## underdense amorphous InGaZnO4 of density 5.53 g/cm³, In atom (bonded to 6 O; 3.68 Å from the defect) at an O vacancy (charge +2; the missing O was bonded to 3 In and 1 Ga; nearest metals In at 1.7 Å, Ga at 2.5 Å, In at 2.5 Å, In at 2.6 Å and Zn at 3.0 Å)
LAK on r²SCAN geometries results
remark: such values missed their lab check, which had only other elements; a learned potential made the glass; includes a lasting rearrangement of the glass
¹¹⁵In quadrupolar coupling constant C_Q: 271 MHz